With PET-OMat-S (machine-learned potential), we obtain for SrAu5 in P6/mmm (-0.75% [0001] uniaxial strain) (remark: without LO-TO splitting) a highest Γ-point phonon frequency of 158 cm^-1.

Calculations on CsCl-type ruthenium monoaluminide (biaxially strained by +2.4% in the (001) plane) with PBE (remark: without LO-TO splitting) yield a highest Γ-point phonon frequency of 296 cm^-1.